DFT results

We ran DFT-PBEsol on ZnAu intermetallic (#166) (4:4 superlattice) and found that its density of states within about 0.4 eV of the Fermi level is 0.289 states/eV per atom.
We ran DFT (LDA) on CsCl-type cobalt monosilicide and found that its density of states within about 0.4 eV of the Fermi level is 0.697 states/eV per atom, its spin polarisation near the Fermi level is -35.94 % and its largest spin moment on one atom is 0.502 μB.